{"formula": "Ag2 F6 Pt1", "sg": "R3̄, No. 148", "xc": "DFT (PBEsol)", "static permittivity": 7.3}